| crystal | symmetry | functional | remark | result |
|---|---|---|---|---|
| La6Se5S | C2/m | r2SCAN+rVV10 | - | bare plasma frequency ω_pl 4.18 eV; root-mean-square Fermi velocity 5.47 ×10⁵ m/s; electrical resistivity times electron MFP 16.4 ×10⁻¹⁶ Ω m²; lowest Drude plasma frequency 3.82 eV; ħω_p (max) 4.41 eV; product of bulk resistivity and mean free path (ρ_0λ) along the optimal axis 15.0 ×10⁻¹⁶ Ω m² |
| NiSi3P2 | P1 | r2SCAN | metallic, and in good metals electrons carry most of the heat | Pugh's ratio B/G 1.34; longitudinal elastic wave velocity (v_l) 8.09 km s⁻¹; transverse sound velocity 4.95 km s⁻¹; mean acoustic wave velocity 5.46 km s⁻¹; T_D 650 K; minimum lattice thermal conductivity 1.6 W/mK |
| TiZr2Pb3O9 | Cm | r2SCAN | - | unsigned quadrupole coupling constant (QCC) of Ti 15.7 MHz; max. NQR freq. (Ti) 3.36 MHz |
| SnInLiF6 | P-31c | r2SCAN | - | calculated energy band gap 3.55 eV |
| lead zirconate (PbZrO3) | Pnma | HSE06 | - | calculated energy band gap 3.69 eV |
| Sn2OF2 | P42/nmc | r2SCAN | - | calculated energy band gap 2.61 eV |
| Ag3MgBa3 | C2/m | r2SCAN | - | Ba 5d PDOS at E_F (states/eV/Ba atom) 0.94; Ag 4d PDOS at E_F (states/eV/Ag atom) 0.026 |
| Rb2NbI6O18 | R-3 | HSE06 | - | calculated minimum direct band gap 1.51 eV |